DFT results

Task: estimate the r2SCAN result for an In atom (with a share of the trapped electrons; neighbours O at 2.13, 2.15, 2.19 and 2.33 Å; nearest metal Ga at 2.73 Å; 4.96 Å from the defect) at an O vacancy holding one H (charge -1; as H on metal; the missing O was bonded to 3 Ga; nearest metals Ga at 1.9 Å, Ga at 2.4 Å, Ga at 2.5 Å, Ga at 2.7 Å and Zn at 3.4 Å) in amorphous phase of InGaZnO4 (3 K/ps quench) (remark: not checked against measurements; a learned potential made the glass; it may ionize in a larger cell; metals trap two of the electrons, and in HSE06 such forms are almost never as stable as charge +1; without the cell's charged background, about 0.2 eV higher per unit of positive charge; with the core hole its sign may differ).
Answer: initial-state indium 1s core-electron binding energy minus its mean value in the film without defects 0.25 eV and initial-state ΔBE(In 1s) vs. the same atom without the defect -0.24 eV